Computed values

Formula & Space group & Case & Method & Remark & Result \\
\hline
polar orthorhombic (Pca21) Hf0.5Zr0.5O2 with La on 3.12% of the cation sites and F on 1.56% of the anion sites & - & stress-free, one quasi-random Zr16Hf15LaO63F cell, uniform polarization reversal with the polar and spacer layers swapping roles & r²SCAN+rVV10 & another path to the same state is lower & transition-state cell volume normalized per cation site 36.08 Å3; computed band-gap energy (at the transition state) 5.02 eV \\
GaSb (space group F-43m) doped with 2.7×10²⁰ cm⁻³ Sn occupying 1.56% of the Ga sublattice & - & periodic doping, neutral charge state, lattice vectors held at pristine r2SCAN+rVV10 values, SOC off & LAK on r²SCAN geometries & not checked against measurements; the sampled k-points may miss some valleys & height of the Fermi level above the conduction band bottom 0.353 eV \\
RuAl & Pm-3m & Ta migration by the vacancy mechanism, starting from Ta on Ru's site and a vacancy of Ru, whose lowest pair has Ta moved to Al's site, rich limits set by the pure elements or spontaneous vacancies, ignoring other compounds & optB86b-vdW on r²SCAN geometries & the same calculation in r2SCAN missed its lab check; an upper bound; diffusion in real samples may be far faster & activation energy of diffusion with equilibrium vacancies, Ru-rich 3.70 eV; activation energy of diffusion with equilibrium vacancies, Al-rich 2.44 eV \\
gaseous ZnH(vinyl) & - & name: hydrido(vinyl)zinc & binary-encounter-Bethe (BEB) theory on G0W0 levels//ωB97X-D3(BJ) & this method missed its lab check & peak value of the total electron ionisation cross-section Q_ion 8.64 Å² \\
ZrHfO4 & Pc, no. 7 & Al replacing Zr paired with Y replacing Hf (Al_Zr–Y_Hf), -2 charge state, polar o-phase, Hf and Zr ordered on alternate (001) planes & r²SCAN & - & O Bader charge (one atom, 3.9 Å from the defect center) -1.34 e; O Bader charge (one atom, 4.1 Å from the defect center) -1.36 e; Hf Bader charge (one atom, 4.6 Å from the defect center) 2.64 e; Zr Bader charge (one atom, 4.6 Å from the defect center) 2.66 e \\
(101) surface of α-cristobalite SiO2 with 4.9 Q³ silanols/nm² & - & band of the Si-O stretch of OH bonded to Si (mixed with the motion of the slab's own bonds; 5 modes per cell) at the reacting site after the step O-HfCl3* + Me2NNH2 → O-HfCl2(NHNMe2)* + HCl (earlier: HfCl4 binds at O-H and loses Cl as HCl), 1.6 nm² surface cell & r²SCAN+rVV10 & not checked against measurements; the product may have lower forms & absolute IR intensity A per cell (E-field perpendicular to the surface) 100 km/mol \\
Mo2N thermal ALD using MoOCl4 as the first precursor and (CH3)2NNH2 as the second, on the Mo/N-terminated β-Mo2N(001) substrate & - & doses: 10 Pa for 2 s then 100 Pa for 10 s, with 5 s purges & a mean-field microkinetic model on RPBE//rev-vdW-DF2 (worse than guessing on published processes) & this model missed its lab check; the model lacks some of a nitride's states, so a lack of growth may be false; no growth of Mo2N; that may be false, as this functional puts deposition too far uphill & net Mo growth per cycle at 400 °C -0.012 atoms/nm²; net N growth per cycle at 400 °C 0.00 atoms/nm² \\
WC & P-6m2, no. 187 & isolated 1.28 nm thick (0001) slab, 9 atomic layers, W-terminated on both sides, ordered O adlayer of 6.8 atoms/nm² on the top surface & PBEsol on rescaled r²SCAN geometries & not checked against measurements & energy of adsorption per oxygen atom from 1/2 O2, negative when bound, neglecting zero-point vibrations -4.82 eV \\
bare Re(0001) substrate & - & ordered monolayer of the amine C4H11N (R-NH2 → RNH2*, R = butyl), surface density 4.36 molecules per nm², 2 in each cell & rev-vdW-DF2 & this kind of calculation missed its lab check & SAM thickness (uncoated surface's top atom to molecules' top atom, H atoms excluded) 7.0 Å \\
outward O diffusion at ScSi(010) (Sc-terminated) & - & axes c < a < b, 10.3×10¹⁴ O atoms/cm² adlayer (6 per cell), weakest-bound atom, others on the surface, most stable site 2.15–4.3 Å deep → most stable site ≤ 2.15 Å deep & BEEF-vdW on rescaled rev-vdW-DF2 geometries & not checked against measurements; a whole plane shifted sideways, so it may depend on the slab's size; the saddle leads to a state with a displaced host atom & zero-point-exclusive overall barrier height 0.69 eV \\
clean MgO(100) & - & F atom (bonded to C; F-C 1.32 Å; one of 2 alike) of intact adsorbed hexafluoroacetylacetone (enol), θ = 0.71 nm⁻² & HSE06 ΔSCF on r²SCAN+rVV10 geometries & its lab check passed, but had no case like this; at best metastable, as a reacted form is lower; a bond of the surface opens & EB(F 1s) (adsorbate-free surface E_vac = 0, calibrated to one experimental line) 693.05 eV \\
reaction of GaF3 with H2O2 to form Ga(OOH)F2 and HF in the gas phase & - & - & PBE0-D3(BJ)//ωB97X-D3(BJ) & - & enthalpy change of the reaction at 298 K 26.9 kJ/mol \\